compound & functional & remark & thermodynamic threshold energy at 0 K [eV] \\
\hline
the gas-phase dissociative ionization e⁻ + SnMeBr → SnBr + CH3⁺ + 2 e⁻ & PBE0-D3(BJ)//ωB97X-D3(BJ) & not checked against measurements & 12.28 \\
the gas-phase dissociative electron attachment e⁻ + CoOCl → CoCl⁻ + O & B2GP-PLYP-D3(BJ)//ωB97X-D3(BJ) & not checked against measurements & 3.12 \\